| formula | space group | case | method | remark | E<sub>surf</sub> [J m⁻²] | measured |
|---|---|---|---|---|---|---|
| GdSeO3Cl | Pnma | (010) surface, 3.5 Å film | DFT-PBEsol | - | 0.43 | - |
| TiRu3P2 | Pmc21 | (010) surface, 20.4 Å film | DFT-r2SCAN | - | 2.33 | - |
| cubic CrIrAl<sub>2</sub> | No. 225 | (110) facet, 8.5 Å thick | BEEF-vdW | doubtful: it includes the strain energy of another functional's geometry | 1.77 | - |
| orthorhombic TiVGe | No. 62 | (100) facet, 13.2 Å thick | rMS-RPBEl | doubtful: it includes the strain energy of another functional's geometry | 2.77 | - |
| CoCu3Al5 | I-4m2 | (100) surface, 4.0 Å film | DFT-HSE06 | doubtful: it includes the strain energy of another functional's geometry | 1.10 | - |
| Ni | Fm-3m | (111) surface, 10.0 Å film | DFT-PBEsol | - | 2.27 | Ni (Fm-3m): mean surface energy = 2.28 J/m² (solid-vapor surface) |
| InGa3N4 | I-42m | (100) surface, 6.9 Å film | HISS | doubtful: it includes the strain energy of another functional's geometry | 2.81 | - |
| orthorhombic MoNiB<sub>2</sub> | No. 62 | (001) facet, 8.9 Å thick | DFT-r2SCAN | - | 2.24 | - |